Computed values

[r²SCAN on r²SCAN+rVV10 geometries] Si(100)-(2×1), with one NH2 and one H on each dimer, and every NH2 on the same side of the row, surface Si atom (bonded to H and Si, and to 2 O of the adsorbate; 0.8 Å below the adsorbate-free surface's top heavy atom) beside reacted RuO4 (split into ORu (on Si) and 3 × O (on Si)), coverage 0.85 per nm² (remark: other products may be lower): Bader charge of Si (ground state) = 2.26 e, Bader charge of Si (with the core hole, counting its charge) = 1.75 e